Simulation summary

When a Ga DB backed by three N atoms near the interface of SiO<sub>2</sub> with the polar faces of GaN (0.7 Å into the GaN from interface 1, the Ga face, (0001), of GaN against SiO2, total charge 0, reaction: Ga• + HCl → Ga-Cl + H) is calculated with LC-ωPBE (remark: one path at one site in one model; an end point may not be fully relaxed; not checked against measurements), the ΔE(∞), reactants and products each at infinite separation is 0.74 eV. When Si dangling bond back-bonded to two Si and one O near the HfSiO<sub>4</sub>/Si(001) interface (0.6 Å into the Si from interface 2, the lower (001) face of Si against HfSiO4, total charge 0, reaction: Si• + H2 → Si-H + H) is calculated with LC-ωPBE (remark: one path at one site in one model; the same calculation in HSE06 missed its lab check), the ΔE(∞), reactants and products each at infinite separation is 0.92 eV. When Si dangling bond back-bonded to two Si and one O near the interface of the Hf<sub>0.5</sub>Zr<sub>0.5</sub>O<sub>2</sub>/SiO<sub>2</sub>/Si(001) stack (0.5 Å into the Si from interface 4, the lower (001) face of Si against SiO2, total charge 0, reaction: Si• + H2 → Si-H + H) is calculated with r2SCAN (remark: one path at one site in one model; the same calculation in HSE06 missed its lab check), the ΔE(∞), reactants and products each at infinite separation is 1.02 eV. We ran r2SCAN on Si dangling bond back-bonded to two Si and one O near the HfO<sub>2</sub>/Si(001) interface (0.4 Å into the Si from interface 1, the upper (001) face of Si against HfO2, total charge 0, reaction: Si• + HCl → Si-Cl + H) (remark: one path at one site in one model; not checked against measurements) and found that its ΔE(∞), reactants and products each at infinite separation is 0.63 eV. We ran RPBE on a Si dangling bond (backed by two Si and one Ge) near the interface of nitrided SiO2 on Si0.75Ge0.25(110) strained to Si (0.6 Å into the Si0.75Ge0.25 from interface 1, total charge 0, reaction: Si• + H2 → Si-H + H) (remark: one path at one site in one model; the same calculation in HSE06 missed its lab check) and found that its ΔE(∞), reactants and products each at infinite separation is 1.32 eV. When a threefold-coordinated As with a dangling bond, bonded to one As, one Ga and one In, near the interface of Al<sub>2</sub>O<sub>3</sub> on the As-terminated In<sub>0.5</sub>Ga<sub>0.5</sub>As(001) surface (1.4 Å into the In0.5Ga0.5As from interface 2, the lower As-terminated (001) face of In0.5Ga0.5As against Al2O3, total charge 0, reaction: As-H + HCl → As-Cl + H2) is calculated with HISS (remark: one path at one site in one model; not checked against measurements), the ΔE(∞), reactants and products each at infinite separation is 0.46 eV. We ran HISS on a Si dangling bond back-bonded to three Si atoms near the Si<sub>2</sub>N<sub>2</sub>O/Si(001) interface (1.0 Å into the Si from interface 2, total charge 0, reaction: Si• + HF → Si-F + H) (remark: one path at one site in one model; an end point may not be fully relaxed; not checked against measurements) and found that its ΔE(∞), reactants and products each at infinite separation is 0.48 eV. When a silicon dangling bond back-bonded to three nitrogen atoms near the interface of Si<sub>3</sub>N<sub>4</sub> with the (1-100) surface of GaN (4.5 Å into the amorphous Si3N4 from interface 1, total charge 0, reaction: Si• + H2 → Si-H + H) is calculated with r2SCAN+rVV10 (remark: one path at one site in one model; not checked against measurements), the ΔE(∞), reactants and products each at infinite separation is 0.79 eV. When a Ge dangling bond (backed by three Ge) near the interface of GeO2 on Ge(001) (1.5 Å into the Ge from interface 2, total charge 0, reaction: Ge• + H2 → Ge-H + H) is calculated with LC-ωPBE (remark: one path at one site in one model; not checked against measurements), the ΔE(∞), reactants and products each at infinite separation is 1.22 eV. We ran RPBE on a Si dangling bond (backed by three Si, a centre of the Pb family) near the interface of SiO<sub>2</sub>/Si(110) (0.9 Å into the Si from interface 1, total charge 0, reaction: Si• + H2 → Si-H + H) (remark: one path at one site in one model; the same calculation in HSE06 missed its lab check) and found that its ΔE(∞), reactants and products each at infinite separation is 1.30 eV. We ran LC-ωPBE on a Ga dangling bond (backed by three N) near the interface of SiO2 on the polar faces of Al0.25Ga0.75N (0.6 Å into the Al0.25Ga0.75N from interface 1, the metal face, (0001), of Al0.25Ga0.75N against SiO2, total charge 0, reaction: Ga• + HF → Ga-F + H) (remark: one path at one site in one model; not checked against measurements) and found that its ΔE(∞), reactants and products each at infinite separation is 0.42 eV. We ran LC-ωPBE on a Si dangling bond (backed by two Si and one O) near the interface of Al2O3 on Si(001) (0.6 Å into the Si from interface 2, the lower (001) face of Si against Al2O3, total charge 0, reaction: Si• + H2 → Si-H + H) (remark: one path at one site in one model; the same calculation in HSE06 missed its lab check) and found that its ΔE(∞), reactants and products each at infinite separation is 0.91 eV. When a Ge dangling bond with mixed back-bonding (two Si, one Ge) near SiO<sub>2</sub>-covered relaxed Si<sub>0.25</sub>Ge<sub>0.75</sub>(001) (1.4 Å into the Si0.25Ge0.75 from interface 1, total charge 0, reaction: Ge• + H2 → Ge-H + H) is calculated with HSE06 (remark: one path at one site in one model; this method missed its lab check), the ΔE(∞), reactants and products each at infinite separation is 1.47 eV. When the interface of SiO<sub>2</sub> on Si<sub>0.5</sub>Ge<sub>0.5</sub>(001) (strained to match Si) with a nearby Si dangling bond whose three back bonds go to Ge, O and Si (0.7 Å into the Si0.5Ge0.5 from interface 2, total charge 0, reaction: Si• + HF → Si-F + H) is calculated with HSE06 (remark: one path at one site in one model; an end point may not be fully relaxed; not checked against measurements), the ΔE(∞), reactants and products each at infinite separation is 0.35 eV. When a Si dangling bond backed by O_2Ge in the interface region of SiO<sub>2</sub> on the Ge(001) substrate (1.1 Å into the amorphous SiO2 from interface 2, total charge 0, reaction: Si• + HF → Si-F + H) is calculated with r2SCAN (remark: one path at one site in one model; not checked against measurements), the ΔE(∞), reactants and products each at infinite separation is -0.56 eV.